Task: estimate the r2SCAN+U result for Fr3NpCl6 in C2/m.
Answer: volume 42.1 Å³/atom

Q: What does DFT (r2SCAN) give for Ba6Pd2Zn in P-31m?
A: The resistivity times mean free path along worst axis is 71.1 ×10⁻¹⁶ Ω m² and the spin polarisation of current is -14 %.

Q: What does DFT (r2SCAN) give for Ba3Zn2Ge3 in Cmcm?
A: The permittivity at 633 nm (ε1) is 12 and the permittivity at 633 nm (ε2) is 25.

Task: estimate the DFT (r2SCAN) result for Ca5RhPd4 in P4/mmm.
Answer: electrons per atom (filled shells, Rh 4d) 8.9, band centre from the Fermi level (filled shells, Rh 4d) -1.52 eV, electrons per atom (filled shells, Pd 4d) 9.7 and band centre from the Fermi level (filled shells, Pd 4d) -2.73 eV

Q: What does r2SCAN+rVV10 give for BaAgScTe3 in P21/m?
A: The electron density of states mass is 0.77 m_e, the effective density of conduction states at 300 K is 1.7e+19 per cm³, the distance to the next conduction band is 0.25 eV, the hole mass is 0.43 m_e, the hole density of states mass is 0.53 m_e and the effective density of valence states at 300 K is 9.8e+18 per cm³.

Q: What does DFT (r2SCAN) give for RbSrZnF6 in Imma?
A: The electron mass (along c) is 7.4 m_e and the electron mass (along b) is 26 m_e.

Q: What does DFT (r2SCAN) give for Rb4CdV5O15Cl in P4?
A: The shear modulus is 19.8 GPa, the Young's modulus is 50.7 GPa, the Poisson ratio is 0.28, the density is 3.51 g/cm³, the hydrostatic bulk modulus is 29.1 GPa and the universal anisotropy index is 1.8.

Task: estimate the DFT (r2SCAN) result for Sc4MgRu in P4/mmm.
Answer: quadrupole coupling size (Ru) 25.6 MHz and highest NQR line (Ru) 7.67 MHz